monoclinic hafnium oxide, $\mathrm{Sc_{Hf}}$–$\mathrm{Ta_{Hf}}$, charge -1, spin 1/2, about C1 symmetry, nucleus: O with 1 Ta at 2.02 Å and 2 Hf at 2.07 to 2.12 Å, 2.02 Å from the atom with the most spin by DD-PBE0 on HSE06 geometries (remark: the sign means little, as η is near 1) => ¹⁷O quadrupole coupling constant -1.56 MHz